First-principles data

Formula, Space group, System, Theory, Remark, Result
zinc-blende Ge₀.₅Si₀.₅, "F4̄3m, No. 216", "Hf_Ge, ordered host, charge-neutral defect with hafnium relaxed off-center, defect density 1E20/cm³", r2SCAN + T-matrix and Boltzmann transport, "this method missed its lab check; the real, disordered material conducts heat much less well", "average phonon-defect relaxation rate 1/τ at 0.5 THz, mass mismatch only 0.022 ns⁻¹; average phonon-defect relaxation rate 1/τ at 1 THz, mass mismatch only 0.45 ns⁻¹; average phonon-defect relaxation rate 1/τ at 1.5 THz, mass mismatch only 4.0 ns⁻¹; average phonon-defect relaxation rate 1/τ at 2 THz, mass mismatch only 44 ns⁻¹; average phonon-defect relaxation rate 1/τ at 3 THz, mass mismatch only 56 ns⁻¹; average phonon-defect relaxation rate 1/τ at 4 THz, mass mismatch only 35 ns⁻¹"
tetragonal tin(II) oxide, -, vanadium dopant on a Sn site, HSE06 hybrid DFT, -, "minimum V–O interatomic distance in charge state 0 1.98 Å; distance of the V atom from the lattice site, charge 0 0.50 Å"
"rupture of the Si–N linkage of Si(NH₂)₃-NH₂, a molecular model of silicon nitride, by HF together with HCl in aqueous medium", -, "1 M pre-complexed etchant, +3 explicit H2O, associative route", r2SCAN-D4/SMD//B3LYP-D4, this method missed its lab check, "complexation free energy at 25 °C (reactant complex minus separated reactants) -46.6 kJ mol⁻¹; free energy of the Si–F bond-forming transition state TS1 relative to the isolated reactants at 25 °C -26.6 kJ mol⁻¹; relative free energy ΔG of the adduct IM1 at 25 °C (separated reactants taken as zero) -124.1 kJ mol⁻¹; second-intermediate free energy referenced to the free reactants (adduct, 25 °C) -123.4 kJ mol⁻¹; ΔG of TS2 vs. separated reactants (Si–N cleavage, 25 °C) -80.2 kJ mol⁻¹; ΔG of the product complex vs. separated reactants (25 °C) -160.0 kJ mol⁻¹"
Ga₂O₃ (amorphous), -, "O atom (bonded to 3 Ga; 3.31 Å from the defect) at interstitial H (charge +1; as a hydroxyl; nearest metals Ga at 2.3 Å, Ga at 2.4 Å, Ga at 2.5 Å, Ga at 2.7 Å and Ga at 3.1 Å)", HSE06 on r2SCAN geometries, such values missed their lab check; a learned potential made the glass, ¹⁷O QCC (C_Q) 5.80 MHz
"In₂O₃(111) (bixbyite phase, hydroxylated, 3.4 μ-OH/nm²) + 0.6 adsorbed HCl/nm²", -, simulation cell with a 1.78 nm² cross-section parallel to the surface, r2SCAN+rVV10, "a rebuilt layer, which a real surface needn't reach; from a provisional projection", mean H-O ICOHP for added H bonded to 1 O -8.35 eV; mean hydrogen–oxygen bond order (ICOBI) for added hydrogen bound to 1 O 0.64
C2* decomposition to 2 C* over nickel (111), -, -, r2SCAN+rVV10//rev-vdW-DF2, not checked against measurements, Δ_rE for separately adsorbed species 0.66 eV
bare Ru(0001), -, "reaction Ru(tmm)(CO)3 → Ru(tmm)(CO)2* + CO* (Ru(tmm)(CO)3 = tricarbonyl(trimethylenemethane)ruthenium) at a full inhibitor layer of aniline (bound by aniline → C6H6N* + ½ H2; 1.9 per nm²), 1.57 nm² cell, gas at 10 Pa", transition-state theory on optB88-vdW//r2SCAN+rVV10, not checked against measurements; with estimated vibrations, "E_a(from adsorbed state, 250 °C) in the Arrhenius rate law 0.17 eV; log10 of the forward rate constant from the adsorbed state (s⁻¹) at 250 °C 11.4; log10 of the backward rate constant (s⁻¹) at 250 °C 9.7; log10 of the one-way (forward) rate per site in s⁻¹ at 250 °C, with no reverse reaction 4.2"
4-atom platinum nucleus on clean TiN(111) (Ti-terminated), -, "most favorable adsorption geometry found, cluster unreacted with the surface", DFT (PBEsol), "the same calculation in r2SCAN+rVV10 missed its lab check; includes a change of the slab's own moment; a larger cell may hold a lower, longer shape; the program warned about an electronic state; the slab's magnetism may be an artefact", "per-atom atomization energy of the supported cluster, to free atoms and the bare surface 7.52 eV"